Calculated properties

Crystal & Symmetry & Functional & Total magnetic moment per atom [μ_B/atom] \\
\hline
Pb2ScNbO6 & R3m & r2SCAN+rVV10 & 0.00 \\
Sc3AgBe3Si2 & No. 189 & r2SCAN meta-GGA & 0.00 \\
trigonal Mn$_2$SnS$_3$ & P$\bar{3}$m1, trigonal & r2SCAN+rVV10 & 0.00 \\
trigonal Cs$_2$HfCl$_6$ & P$\bar{3}$m1, trigonal & r2SCAN+rVV10 & 0.00 \\
ScRu2Al & P4/mmm & r2SCAN meta-GGA & 0.00 \\
rhombohedral Ba$_2$Ga$_2$H$_9$F & R3, rhombohedral & r2SCAN meta-GGA & 0.00 \\
Pd5In4Ga & P4/mmm & r2SCAN meta-GGA & 0.00 \\
tetragonal CoHg$_2$ & P4/mmm, tetragonal & r2SCAN meta-GGA & 0.00 \\